Relaxed structures from a DFT study of an O vacancy near the interface of Al2O3 on In0.5Ga0.5As(110)

They can include metastable forms and reference structures, such as a clean host or a free molecule. Learned potentials proposed many of the starting structures, and made any amorphous part.

A periodic cell (Al120As108Ga60H8In48O179), relaxed in HSE06:
523
Lattice="11.849 12.4576 0 -11.849 12.4576 0 0.4713 -0.3127 30.4117" pbc="T T T"
As 1.633 4.096 0.18
As -4.486 8.241 0.181
As 1.61 8.188 0.223
As 7.381 8.254 0.191
As 1.609 16.547 0.188
As 1.608 20.658 0.218
As -10.232 12.401 0.329
As 1.574 12.371 0.368
As -4.035 16.586 0.427
As 7.828 16.553 0.418
Ga 3.085 6.151 0.516
Ga 3.065 18.606 0.512
Ga -2.948 6.425 0.649
Ga 9.104 14.337 0.629
Ga -2.763 14.359 0.64
Ga -2.906 10.019 0.723
Ga 8.969 10.026 0.716
Ga -2.933 18.896 0.655
As -4.091 12.271 0.838
As 7.765 12.266 0.844
Ga -9.14 10.267 0.866
Ga 2.704 10.251 0.881
Ga -9.122 14.515 0.913
Ga 2.685 14.494 0.917
H -3.276 12.288 2.117
H 8.569 12.281 2.13
In 0.222 4.103 2.387
In 0.205 16.56 2.4
In -5.791 8.178 2.468
In 0.258 8.184 2.464
In 6.078 8.186 2.481
In -11.676 12.331 2.52
In -5.729 16.596 2.505
In 6.106 16.577 2.483
In 0.265 20.65 2.467
As -1.357 2.001 2.639
As 4.448 6.143 2.6
As -1.422 6.164 2.565
As -7.44 10.225 2.632
As 4.413 10.221 2.642
In 0.143 12.32 2.555
As -7.387 14.546 2.642
As 4.442 14.534 2.632
As -1.419 18.634 2.582
As 4.437 18.588 2.589
As -1.418 10.204 2.662
In -6.006 12.367 2.7
In 5.841 12.366 2.708
As -1.374 14.461 2.653
As -1.399 22.678 2.663
As 1.692 4.089 4.601
Ga -2.831 6.147 4.634
As -4.238 8.202 4.598
As 1.732 8.186 4.638
As 7.621 8.211 4.622
As -4.201 16.531 4.64
As 1.684 16.54 4.607
As 7.643 16.524 4.614
As 1.73 20.643 4.644
Ga 3.13 6.123 4.678
Ga -8.785 10.272 4.714
Ga -2.874 10.272 4.671
Ga 3.07 10.27 4.729
Ga 8.988 10.281 4.682
As -10.127 12.367 4.651
As -4.263 12.364 4.684
As 1.718 12.361 4.664
As 7.588 12.366 4.691
Ga -2.861 14.441 4.671
Ga 8.992 14.439 4.655
Ga -8.785 14.479 4.713
Ga 3.059 14.472 4.716
Ga -2.826 18.612 4.66
Ga 3.121 18.573 4.671
As -1.494 1.981 6.735
In 0.102 4.061 6.684
As -1.49 6.136 6.716
In -5.813 8.196 6.699
In 0.103 8.21 6.684
In 6.051 8.205 6.732
As -7.395 10.286 6.75
As -1.49 10.295 6.719
In 0.111 12.369 6.728
As -1.494 14.436 6.747
In -5.794 16.522 6.738
In 0.1 16.516 6.697
In 6.05 16.511 6.712
As 4.446 18.578 6.746
In 0.096 20.669 6.69
As -1.492 22.755 6.748
In 0.108 24.829 6.712
As 4.455 6.13 6.758
As 4.457 10.286 6.772
In -5.818 12.378 6.791
In 6.036 12.374 6.807
As 4.433 14.449 6.781
As -7.413 14.457 6.78
As -1.492 18.593 6.751
As 1.663 4.067 8.799
Ga -2.853 6.128 8.794
Ga 3.052 6.137 8.798
As -4.213 8.208 8.775
As 1.681 8.215 8.775
As 7.634 8.212 8.828
Ga -8.805 10.281 8.78
Ga -2.855 10.292 8.785
Ga 3.064 10.284 8.823
Ga 8.993 10.295 8.831
As -10.163 12.369 8.808
As 1.686 12.36 8.819
Ga -2.845 14.443 8.841
Ga 3.046 14.442 8.85
Ga 8.997 14.436 8.828
Ga -8.809 14.461 8.837
As -4.217 16.513 8.838
As 1.663 16.511 8.809
As 7.63 16.508 8.804
Ga -2.851 18.593 8.842
Ga 3.041 18.58 8.783
As 1.673 20.666 8.785
As -4.22 12.374 8.856
As 7.623 12.37 8.884
As 4.446 6.136 10.841
In -5.818 8.184 10.842
As -7.374 10.286 10.794
As 4.443 18.572 10.812
As -1.524 1.98 10.935
In 0.079 4.05 10.895
As -1.507 6.137 10.881
In 0.092 8.223 10.858
In 6.042 8.208 10.917
As -1.519 10.302 10.854
As 4.457 10.285 10.869
In -5.838 12.403 10.92
In 0.103 12.37 10.909
In 11.927 12.364 10.877
As -1.512 14.442 10.943
As 4.409 14.43 10.929
As -7.432 14.464 10.912
In -5.81 16.524 10.926
In 0.097 16.506 10.922
In 6.022 16.48 10.878
As -1.508 18.585 10.943
In 0.072 20.679 10.864
As -1.533 22.751 10.928
In 6.025 12.376 10.977
Ga -8.717 10.262 12.832
Ga -2.936 6.093 12.917
Ga 3.086 6.143 12.887
As 1.728 8.223 12.898
Ga -2.981 10.329 12.855
As -10.082 12.336 12.92
Ga 3.085 18.573 12.855
As 1.732 20.664 12.898
As 1.716 4.068 12.954
As -4.284 8.199 12.952
Ga 3.149 10.283 12.961
Ga 8.877 10.307 12.983
As 1.741 12.333 12.959
As -4.324 12.419 13.045
Ga 8.925 14.406 13.019
Ga -8.768 14.461 13.003
Ga -2.9 14.458 13.028
As 1.731 16.507 12.978
As 7.541 16.492 13.005
Ga -2.904 18.605 13.021
As 7.552 8.197 13.06
As 7.514 12.375 13.13
Ga 3.102 14.416 13.055
As -4.293 16.531 13.073
In 11.79 12.273 14.75
In -0.027 8.227 14.829
As -1.601 10.279 14.831
As -1.52 6.097 14.929
As -7.282 10.392 14.887
In 0.006 12.317 14.901
In 0.019 20.72 14.871
As -1.425 1.967 15.037
In 0.106 4.056 15.002
As 4.33 6.142 15.014
As -1.399 14.473 15.018
As 4.345 18.603 14.96
As -1.616 22.697 15.033
In -5.864 8.166 15.059
As 4.478 10.327 15.053
In 0.154 16.545 15.063
In 5.961 16.518 15.145
As -1.485 18.593 15.072
In 5.973 8.194 15.2
As 4.441 14.411 15.185
As -7.478 14.454 15.175
In -5.876 16.543 15.215
In -5.631 12.507 15.37
In 6.199 12.364 15.496
Ga -9.165 10.119 16.335
Ga 2.53 6.454 16.683
Ga 2.601 18.821 16.683
Ga 2.755 10.125 16.794
Ga -2.92 10.301 16.904
As 7.876 16.265 16.923
Ga -2.908 6.006 16.968
As 1.574 12.332 16.975
Ga 2.781 14.477 17.032
Ga -9.133 14.634 17.021
As -3.913 16.315 17.032
As -4.265 8.101 17.143
As 1.083 8.323 17.096
As -10.272 12.335 17.076
Ga -2.899 18.561 17.134
As 1.291 20.86 17.178
As 1.365 4.255 17.317
As 7.535 8.134 17.314
Ga 9.193 10.159 17.341
As 1.441 16.715 17.335
Ga 9.576 13.993 17.375
Ga -2.216 14.246 17.365
As -4.028 12.471 17.453
As 7.845 12.287 17.572
H -7.068 11.575 17.926
H 3.459 9.892 18.202
H 7.091 16.432 18.207
O 3.516 6.673 18.295
O -1.523 10.07 18.273
O 3.584 19.091 18.301
H -4.651 16.369 18.357
O -1.373 2.839 18.491
O -1.075 15.4 18.503
Al -8.328 12.291 18.565
O -1.913 5.6 18.779
O -8.202 14.041 18.784
O 3.326 14.017 18.859
Al -0.651 4.396 18.979
O 10.541 12.939 18.993
O -1.352 13.046 18.99
O -1.901 18.204 18.951
O -6.794 16.63 19.132
O 5.025 16.552 19.111
Al 0.287 -0.108 19.166
Al -0.855 11.43 19.175
Al -0.568 17.019 19.173
Al 2.161 12.613 19.335
Al 3.843 5.378 19.404
O 5.459 12.143 19.359
Al 3.836 17.755 19.398
Al 3.793 7.951 19.493
O -6.641 9.042 19.459
O 5.109 9.064 19.501
Al 3.911 20.312 19.523
Al -4.758 8.463 19.577
Al -1.762 21.667 19.563
Al 6.964 8.667 19.743
Al -2.091 9.167 19.707
O -3.79 9.915 19.697
O -3.058 7.712 19.811
O 0.76 11.215 19.757
Al -1.004 1.935 20.047
O -8.514 11.151 20.026
Al -0.644 14.367 19.971
Al 4.088 15.151 19.964
Al -7.728 15.251 19.986
O -3.085 20.517 19.968
O -5.517 11.616 20.105
O 0.525 23.405 20.131
O 0.795 1.352 20.207
O 2.824 4.134 20.164
Al -2.824 6.087 20.217
Al 4.99 10.723 20.184
O 2.837 16.564 20.236
O 2.241 8.422 20.303
O 7.097 10.323 20.276
Al -6.847 10.557 20.336
O 3.17 11.322 20.289
O 1.124 13.858 20.284
Al -2.891 18.821 20.308
O 2.381 20.834 20.307
O 0.769 5.796 20.424
O 5.981 14.806 20.422
Al 6.286 16.512 20.374
Al -5.53 16.585 20.387
O 0.774 18.174 20.408
O -4.471 5.445 20.492
O 4.48 6.62 20.497
Al 1.895 10.161 20.529
Al 6.259 13.093 20.486
O -5.856 14.845 20.455
O -4.485 18.006 20.536
O 4.576 18.995 20.476
O -0.424 20.954 20.601
Al 1.962 22.572 20.56
O -0.933 3.721 20.675
O -0.596 8.594 20.679
O -1.78 10.825 20.744
O 9.897 10.504 20.805
Al -3.705 11.243 20.783
Al -5.483 13.199 20.78
O -0.905 16.147 20.776
Al 0.787 7.468 20.897
Al 0.898 19.858 20.914
Al 8.332 11.152 21.143
O 7.926 12.899 21.111
O -3.763 13.038 21.118
Al 1.698 4.676 21.422
O -5.127 8.001 21.356
O 6.69 7.995 21.453
Al 1.725 17.093 21.496
Al 1.807 1.774 21.59
Al -5.877 6.364 21.571
Al 5.892 6.425 21.585
O -8.329 14.585 21.563
O -1.154 13.703 21.668
O 10.315 13.781 21.687
O 3.628 14.604 21.654
O -1.988 6.041 21.831
Al 1.934 14.276 21.781
Al -0.524 22.515 21.819
O -6.42 17.043 21.857
O 5.505 17.026 21.887
O -2.014 18.533 21.879
Al -0.672 10.016 21.954
O 5 10.234 22.01
O 5.335 12.83 21.979
O -6.624 12.885 22.031
O 1.169 9.995 22.138
O -6.822 10.184 22.089
Al -1.575 4.316 22.2
Al -2.798 13.937 22.227
Al -1.67 16.782 22.234
O 1.348 22.347 22.191
O 1.162 3.222 22.365
O -4.054 10.533 22.413
Al 8.536 13.992 22.373
Al 6.512 9.398 22.533
O 1.194 15.683 22.505
O -3.016 3.36 22.615
Al -5.328 9.278 22.559
O -3.109 15.666 22.599
O 2.61 5.457 22.716
O 0.593 7.184 22.721
O 7.835 10.588 22.73
O 2.71 17.873 22.737
O 0.657 19.517 22.709
O -10.483 13.019 22.827
O 1.468 12.991 22.938
Al 11.361 13 22.876
Al -7.063 14.435 22.938
Al 5.028 14.406 22.859
Al -1.194 7.234 22.982
Al -0.324 12.929 23.017
Al -1.132 19.719 22.99
Al 4.757 11.617 23.097
O 5.245 19.083 23.145
O -1.262 21.437 23.127
O 5.174 6.617 23.17
O -1.425 8.956 23.183
O 11.089 11.34 23.19
Al -7.089 11.623 23.212
Al 4.318 5.066 23.305
O -0.795 11.308 23.286
O 6.816 14.565 23.266
Al 4.439 17.472 23.349
O -0.581 4.528 23.629
Al 1.939 9.69 23.679
O -2.895 12.964 23.704
O -0.699 16.888 23.691
O 2.896 8.234 23.833
O 8.958 12.999 23.846
Al 2.028 22.097 23.758
Al 1.977 6.665 23.902
O -5.423 14.437 23.854
Al 2.037 19.056 23.914
O 2.945 20.614 23.887
Al -3.884 11.462 23.967
O 4.471 15.818 24.022
O -7.571 15.894 23.971
Al 7.651 15.928 24.018
O -8.573 10.872 24.114
O 3.161 10.959 24.097
O -7.814 13.21 24.085
O 4.2 13.209 24.132
Al -4.271 15.767 24.098
O -0.543 1.704 24.216
Al 0.578 3.125 24.154
O -5.649 8.742 24.181
O 6.108 8.767 24.157
O 6.106 11.606 24.215
O -5.598 11.722 24.156
Al 0.512 15.487 24.247
Al 7.875 11.557 24.292
O -0.627 14.061 24.33
Al 4.541 7.704 24.377
Al 2.429 13.021 24.443
Al -9.571 13.093 24.37
Al 4.588 20.099 24.403
Al -1.102 22.598 24.532
O -1.72 6.757 24.593
Al -1.123 10.107 24.589
O -1.649 19.248 24.606
O -4.935 17.215 24.653
O 6.84 17.232 24.714
O 2.078 2.311 24.87
O 3.587 6.059 24.895
O 0.708 9.749 24.915
O 2.126 14.708 24.901
O 3.705 18.45 24.915
O 0.734 22.226 24.907
O 8.903 10.317 25.027
O -2.965 10.35 24.959
Al 9.782 13.988 25.075
Al -0.582 5.4 25.219
Al -2.277 13.799 25.188
Al -0.57 17.837 25.223
Al -5.847 13.143 25.254
O -3.027 15.399 25.329
O 8.824 15.453 25.308
O 0.92 6.454 25.386
O 0.972 18.862 25.378
Al 5.648 12.722 25.515
Al 3.75 15.238 25.518
Al -8.141 15.27 25.511
O 0.257 3.881 25.768
O 0.293 16.327 25.803
Al -5.262 8.529 25.902
Al 6.563 8.53 25.859
Al 3.231 10.95 25.927
Al -8.51 11.106 25.923
O -9.792 12.331 25.948
O 7.421 12.651 25.949
O -4.146 12.93 25.932
O 2.109 12.3 26.03
O -4.29 19.496 26.032
O -4.307 7.022 26.08
Al -2.558 7.059 26.134
O -6.985 8.187 26.112
O 4.822 8.2 26.119
Al -2.536 19.524 26.123
O -6.902 11.533 26.287
O -6.849 14.28 26.291
Al -4.984 17.803 26.27
Al 6.846 17.799 26.344
O -1.073 10.321 26.376
O 4.817 11.358 26.404
O 4.936 14.159 26.381
O -1.035 22.793 26.373
Al 3.793 5.627 26.611
O 3.006 3.999 26.687
O -1.63 5.675 26.719
O 3.046 16.44 26.699
O -1.612 18.128 26.719
Al 3.826 18.076 26.657
Al 0.684 22.431 26.74
O 2.491 9.668 26.839
Al 0.635 9.931 26.78
Al -2.857 10.131 26.778
Al 9.025 10.091 26.799
O -1.74 13.901 26.846
O 10.104 13.906 26.774
O 2.559 22.233 26.791
O -4.699 9.853 26.91
O 7.123 9.804 26.951
O 5.384 5.48 27.055
Al 1.185 6.821 27.141
Al -2.858 15.534 27.129
Al 8.954 15.496 27.11
Al 1.221 19.29 27.122
Al 1.323 3.688 27.16
Al 1.363 16.136 27.193
O 5.396 17.935 27.179
O -2.404 8.391 27.273
O -2.368 20.83 27.291
O 2.9 6.947 27.441
O 2.934 19.454 27.408
Al 3.739 8.534 27.518
O -4.107 16.792 27.467
O 7.737 16.761 27.492
Al 3.762 21.066 27.469
O 0.289 8.269 27.59
O 0.348 20.75 27.567
O 0.935 2.01 27.745
Al -6.086 10.772 27.663
Al 7.827 12.728 27.666
Al -10.087 12.826 27.722
Al -3.931 12.821 27.691
Al 5.738 10.649 27.78
Al 1.762 12.801 27.783
O 0.955 14.456 27.778
O 0.74 5.254 27.915
O 0.509 11.48 27.937
O 0.786 17.729 27.916
O 0.53 23.967 27.923
O -2.765 11.501 27.965
O 9.069 11.487 27.957
Al -6.9 13.69 28.044
Al -0.769 1.869 28.176
O -8.473 13.032 28.213
Al 4.911 13.665 28.171
Al -0.752 14.341 28.217
O 7.992 14.395 28.151
O -3.792 14.467 28.239
O -1.475 3.504 28.257
Al -1 5.203 28.305
O 6.211 12.286 28.347
O -5.565 12.367 28.283
O -1.435 15.988 28.281
Al -0.956 17.683 28.307
O -7.091 9.61 28.446
O 3.348 13.02 28.361
O 4.713 9.506 28.546
Al -1.202 8.251 28.616
Al -1.137 20.718 28.606
Al 10.739 11.495 28.726
Al -1.117 11.5 28.772
Al 6.966 15.744 28.838
Al -4.887 15.79 28.824
O 5.439 15.031 29.047
O -6.412 15.052 28.968
O -1.35 6.587 29.322
O -1.302 19.064 29.328
O 10.693 13.187 29.437
O -1.272 9.823 29.472
O -1.142 13.193 29.478
O -1.248 22.29 29.459
H 4.628 5.851 29.775
H 4.6 18.296 29.767
